First-principles data

When Ac₂InTe [Cmcm] is calculated with DFT (r2SCAN), the calculated density is 7.73 g/cm³ and the cohesive energy per atom is 4.13 eV/atom. When Hf₅MnSb₂ [I4/mcm] is calculated with DFT (r2SCAN), the calculated density is 11.95 g/cm³, the energy relative to competing phases is 5 meV atom⁻¹, the cohesive energy per atom is 5.47 eV/atom and the density of states at the Fermi level is 0.75 per eV per atom. When Ba2HgO3 [R-3m] is calculated with DFT (r2SCAN), the calculated density is 6.38 g/cm³, the energy relative to competing phases is 8 meV atom⁻¹ and the cohesive energy per atom is 4.27 eV/atom. We ran hybrid DFT (HSE06) on Ho3ScO6 [R-3] and found that its calculated density is 7.63 g/cm³ and its energy relative to competing phases is -7 meV atom⁻¹. When MgTi3N [Pm-3m] is calculated with DFT (r2SCAN), the calculated density is 4.14 g/cm³, the energy relative to competing phases is 97 meV atom⁻¹, the cohesive energy per atom is 4.89 eV/atom and the density of states at the Fermi level is 0.59 per eV per atom. We ran DFT (r2SCAN) on CrB-type GaLa and found that its calculated density is 6.17 g/cm³, its energy relative to competing phases is -14 meV atom⁻¹, its cohesive energy per atom is 4.08 eV/atom and its density of states at the Fermi level is 0.65 per eV per atom. We ran DFT (r2SCAN) on Fe₁₅Mn₂Sm₂ [R-3m] and found that its calculated density is 7.68 g/cm³, its energy relative to competing phases is 63 meV atom⁻¹ and its density of states at the Fermi level is 0.80 per eV per atom. When Cu₂NaS₂ [P-3m1] is calculated with DFT (r2SCAN), the calculated density is 4.19 g/cm³, the energy relative to competing phases is -12 meV atom⁻¹, the cohesive energy per atom is 3.60 eV/atom and the density of states at the Fermi level is 0.64 per eV per atom. When Ag₂BaTe₂ [Pnma] is calculated with DFT (r2SCAN), the calculated density is 6.65 g/cm³, the energy relative to competing phases is -20 meV atom⁻¹ and the cohesive energy per atom is 3.39 eV/atom. We ran r2SCAN+rVV10 on thallium gallium telluride [I4/mcm] and found that its calculated density is 7.18 g/cm³, its energy relative to competing phases is -75 meV atom⁻¹ and its cohesive energy per atom is 3.04 eV/atom. We ran DFT (r2SCAN) on V4GaSnC2 [P-6m2] and found that its calculated density is 6.88 g/cm³, its energy relative to competing phases is 43 meV atom⁻¹, its cohesive energy per atom is 5.45 eV/atom and its density of states at the Fermi level is 0.61 per eV per atom. When Zr2Nb2Rh [I4/mmm] is calculated with DFT (r2SCAN), the calculated density is 8.38 g/cm³, the energy relative to competing phases is -10 meV atom⁻¹, the cohesive energy per atom is 6.28 eV/atom and the density of states at the Fermi level is 0.97 per eV per atom.